Crystal & System & Method & Remark & Adsorption energy (negative if bound) [eV] \\
\hline
benzotriazole adsorbed on dried amorphous SiO2, with strained, exposed Si and 1.4 free OH per nm² & coverage 0.69 per nm², intact & ωB97M-V//r²SCAN+rVV10 & the same calculation in r2SCAN+rVV10 missed its lab check; one small patch, and a learned potential made the glass; the surface is metastable, as it has a lower form & -1.72 \\